{"formula": "amorphous In-Zn oxide (In:Zn = 1:3)", "case": "O atom (bonded to 4 Zn; 2.65 Å from the defect) at interstitial H (charge -1; as a hydroxyl; nearest metals Zn at 2.5 Å, Zn at 2.6 Å, Zn at 2.7 Å, Zn at 2.7 Å and In at 2.9 Å)", "xc": "LAK on r2SCAN geometries", "remark": "such values missed their lab check; a learned potential made the glass; it may ionize in a larger cell; metals trap two of the electrons, and in HSE06 such forms are almost never as stable as charge +1; includes a lasting rearrangement of the glass", "quadrupole coupling C_Q of ¹⁷O [MHz]": 1.19}
{"formula": "4H-SiC", "sg": "P6_3mc", "case": "Ti_{Si}-F_{i} complex, 4H polytype, charge 0, spin 1/2, on the quasi-cubic site of Si, about Cs symmetry, nucleus: Si with 4 C at 1.83 to 1.91 Å, 3.23 Å from the atom with the most spin, mean of 2 alike", "xc": "HSE06 hybrid DFT", "remark": "this charge is never the stable one; the isotropic part lacks core polarization", "principal ²⁹Si hyperfine value (smallest in size) [MHz]": -16.1, "principal ²⁹Si hyperfine value (middle in size) [MHz]": -16.6, "principal ²⁹Si hyperfine value (largest in size) [MHz]": -19.5}
{"formula": "GaN", "sg": "P6_3mc", "case": "ordered alloy with Al on 1 of 8 Ga sites, wurtzite structure, neutral Ga7AlN8 cell of symmetry P3m1, in tension along [0001], other stresses relaxed", "xc": "r2SCAN meta-GGA", "remark": "on a coarse k-mesh that may miss the band edges", "band gap (from the highest filled to the lowest empty level, so zero if the guest adds carriers, at r2SCAN's highest stress) [eV]": 1.16}
{"formula": "am-In2O3", "case": "O atom (bonded to 4 In; 2.93 Å from the defect) at two interstitial H from a split H2 (charge 0; as one H on metal and a hydroxyl; the metals nearest to either H are In at 1.9 Å, In at 2.1 Å, In at 2.6 Å, In at 2.6 Å and In at 3.1 Å)", "xc": "r2SCAN meta-GGA", "remark": "not checked against measurements; a learned potential made the glass; includes a lasting rearrangement of the glass; with the core hole its sign may differ", "initial-state O 1s binding-energy shift (relative to its element's mean in the defect-free film) [eV]": -0.22, "initial-state O 1s binding-energy shift (relative to the same atom without the defect) [eV]": -0.14}